First-principles data

MgLaPd2Ge (space group I-4m2); TM; E_f -0.66 eV per atom
AgC2Se2O6F6 (space group P-1); rVV10; E_f -0.93 eV per atom
CaP (space group P-6m2); PET-OMat-S (machine-learned potential); E_f -1.07 eV per atom
SrPbCu2O2S2 (space group P3m1); r2SCAN+rVV10; E_f -1.16 eV per atom
ScYAuAg (space group F-43m); DFT (r2SCAN); E_f -0.61 eV per atom
Fe3PtB2 (space group Fmm2); DFT-PBEsol; E_f -0.25 eV per atom
Ca2PdSi (space group Amm2); PET-OMAD-S (machine-learned potential); E_f -0.64 eV per atom
HgZn4S5 (space group I-4m2); rev-vdW-DF2; E_f -0.77 eV per atom
NaC2N2Br (space group C2/m); hybrid DFT (HSE06); E_f 0.15 eV per atom
IrAgCu2 (space group P4/mmm); DFT-PBEsol; E_f 0.17 eV per atom
CaLaZr2O6 (space group R32); hybrid DFT (HSE06); E_f -3.30 eV per atom
Cs4Au2PAs (space group Amm2); r2SCAN+D3(BJ)-ATM (remark: doubtful: it includes the strain energy of another functional's geometry); E_f -0.61 eV per atom
TiPdPtAu (space group I-4m2); optPBE-vdW (remark: doubtful: it includes the strain energy of another functional's geometry); E_f -0.63 eV per atom
LaSc2RhZn2 (space group I4mm); WC (remark: doubtful: it includes the strain energy of another functional's geometry); E_f -0.44 eV per atom
Cd2HgZn3Se6 (space group P3m1); optB86b-vdW; E_f -0.52 eV per atom
BeAg2TiSe4 (space group I-42m); SevenNet-l3i5 (machine-learned potential); E_f -0.57 eV per atom
LaSi4Ge (space group Cm); DFT-PBEsol; E_f -0.27 eV per atom
TiRu3O8 (space group Immm); hybrid DFT (HSE06) (remark: doubtful: it includes the strain energy of another functional's geometry); E_f -1.43 eV per atom
ScRhZn2Cd2 (space group Imm2); PET-OMAD-S (machine-learned potential); E_f -0.25 eV per atom
Ta2V2GeSi (space group P4mm); DFT (r2SCAN); E_f -0.53 eV per atom
HfW3Se7Te (space group P3m1); mBEEF (remark: doubtful: it includes the strain energy of another functional's geometry); E_f -0.54 eV per atom
NaAgZnSnS4 (space group I-4); mBEEF; E_f -0.69 eV per atom
HfSnSe4 (space group Cmmm); MACE-MPA-0 (machine-learned potential); E_f -0.67 eV per atom
Co7Au (space group Fm-3m); DFT (r2SCAN); E_f 0.12 eV per atom